[DFT (PBEsol)] ThCr2Si2-type BaRu2As2 (space group I4/mmm): density of states within about 0.2 eV of the Fermi energy = 0.348 states/eV per atom
[EAM (force field)] NiCuAl (space group Imma), at 3 GPa: mean atomic volume = 13 Å3/atom
[r2SCAN meta-GGA] Hf5ZrSn2Ge (space group Amm2): unit-cell parameter a = 3.807 angstrom, unit-cell parameter b = 13.17 angstrom, unit-cell parameter c = 7.619 angstrom, D_calc = 11.25 g cm⁻³, average nearest-neighbour interatomic distance = 2.838 angstrom, smallest first-neighbour distance of zirconium = 2.690 angstrom
[DFT (PBEsol)] Zn2SbV3O8 (space group R-3m) (remark: not the ground state): enthalpy of formation = -1.8 eV/atom
[r2SCAN meta-GGA] Sc3PS2 (space group C2/c): enthalpy of formation = -2.0 eV/atom
[HSE06 hybrid DFT] rock-salt scandium monoselenide (space group Fm-3m), -3% biaxial strain in the (111) plane: density of states within about 0.2 eV of the Fermi energy = 0.418 states/eV per atom, Fermi-surface average of vF = 8.676 10⁵ m/s, E(ε) − E(0) = 13.04 meV/atom, average in-plane normal stress (+ tensile, − compressive) = -3.031 GPa
[HSE06 hybrid DFT] Rb2GeBr4 (space group I4/mmm): theoretical minimum vertical band gap = 1.738 eV, hole conductivity effective mass (directional harmonic mean) = 0.173 m_e
[r2SCAN meta-GGA] Zr6RuRh (space group I4/mmm), -3.6% biaxial strain in the (001) plane, other dimensions held: theoretical E_gap = 0.0 eV
[BLYP] SrNb2Se6 (space group P-31m): enthalpy of formation = -1.0 eV/atom
[MACE-MPA-0 (machine-learned potential)] HfGe2Si3N8 (space group Pm): enthalpy of formation = -0.8 eV/atom
[PBEsol+DMFT] Ni2In-type MnFeGe (space group P63/mmc): maximum PM-phase persistent d-shell moment = 3.180 μB, maximum short-time (τ = 0) d-shell moment = 3.413 μB
[HSE06 hybrid DFT] Cu3AsTe4 (space group Pmn21), +1.5% biaxial strain in the (001) plane: theoretical E_gap = 0.0 eV
[r2SCAN+D3(BJ)] YTaS4 (space group P2/m): CBM effective mass = 0.43 m_e
[DFT-LDA] CrPt6Sn (space group P4/mmm) (remark: doubtful: it includes the strain energy of another functional's geometry): enthalpy of formation = -0.2 eV/atom
[r2SCAN meta-GGA] WPd12 (space group Im-3): K0 = 175 GPa
[HSE06 hybrid DFT] lanthanum stannate pyrochlore, +0.75% shear strain between [001] and [110]: theoretical E_gap = 4.5 eV [experiment: unstrained La2Sn2O7 (pyrochlore, Fd-3m): band gap 4.5 eV]